Simulation summary

formula; case; functional; remark; result
N2H4* dissociation to NH2NH* + H* on CH3/Ru(0001) with 5.9 CH3 species/nm²; slab area 1.02 × 10⁻¹⁴ cm² per cell; harmonic transition-state theory on rev-vdW-DF2; this method missed its lab check on clean surfaces' barriers; "log₁₀ of the forward rate constant kf (s⁻¹) at 200 °C 7.3; log₁₀ of the forward rate constant kf (s⁻¹) at 300 °C 8.4; log₁₀ of the forward rate constant kf (s⁻¹) at 400 °C 9.1; log10(k_rev/s⁻¹) at 300 °C, per site at unit coverages 2.2"
loss of one H atom from adsorbed Ni(CH2CHCH2) to the surface, forming Ni(CH2CHCH)* and H*, on Al-terminated NiAl(100); -; harmonic transition-state theory on r²SCAN+rVV10//rev-vdW-DF2; the same calculation in rev-vdW-DF2 missed its lab check on barriers; "log₁₀ of the forward rate constant kf (s⁻¹) at 200 °C 5.0; log₁₀ of the forward rate constant kf (s⁻¹) at 300 °C 6.4; log₁₀ of the forward rate constant kf (s⁻¹) at 400 °C 7.4; log10(k_rev/s⁻¹) at 300 °C, per site at unit coverages 5.2"
HCOOH* dissociation to COOH* + H* on CO/Mo(110) with 7.1 CO species/nm²; slab area 1.12 × 10⁻¹⁴ cm² per cell; harmonic transition-state theory on r²SCAN+rVV10//rev-vdW-DF2; "the same calculation in rev-vdW-DF2 missed its lab check on clean surfaces' barriers; the barrier may be too high, as the path starts above the reactants' lowest state"; "log₁₀ of the forward rate constant kf (s⁻¹) at 200 °C 8.1; log₁₀ of the forward rate constant kf (s⁻¹) at 300 °C 9.0; log₁₀ of the forward rate constant kf (s⁻¹) at 400 °C 9.7; log10(k_rev/s⁻¹) at 300 °C, per site at unit coverages 4.3"
CH3CH2CHC* → CH3CHCHC* + H* on Ir(100); -; harmonic transition-state theory on optB88-vdW//rev-vdW-DF2; the same calculation in rev-vdW-DF2 missed its lab check on barriers; "log₁₀ of the forward rate constant kf (s⁻¹) at 200 °C 6.7; log₁₀ of the forward rate constant kf (s⁻¹) at 300 °C 7.7; log₁₀ of the forward rate constant kf (s⁻¹) at 400 °C 8.4; log10(k_rev/s⁻¹) at 300 °C, per site at unit coverages 4.4"
the reaction (CH3)2NNH2* → N(CH3)2* + NH2* on Rh(111) precovered with 7.9 NH per nm²; 1.01 nm² cell; harmonic transition-state theory on rev-vdW-DF2; "this method missed its lab check on clean surfaces' barriers; the layer rearranges into a higher form than its reference, and a lower one may exist; may be too fast, as any rise to the separated fragments isn't counted"; "log₁₀ of the forward rate constant kf (s⁻¹) at 200 °C -2.1; log₁₀ of the forward rate constant kf (s⁻¹) at 300 °C 0.2; log₁₀ of the forward rate constant kf (s⁻¹) at 400 °C 1.8; log10(sr) at 300 °C, with sr the reactive sticking coefficient without blocking by the layer -11.1"
the reaction SiH3CH3* → CH3* + SiH3* on Si-terminated CoSi2(111) precovered with 3.6 CO per nm²; 1.12 nm² cell; harmonic transition-state theory on RPBE//rev-vdW-DF2; the reactant is unbound in this method, so this means little; "log₁₀ of the forward rate constant kf (s⁻¹) at 200 °C -11.0; log₁₀ of the forward rate constant kf (s⁻¹) at 300 °C -7.1; log₁₀ of the forward rate constant kf (s⁻¹) at 400 °C -4.4"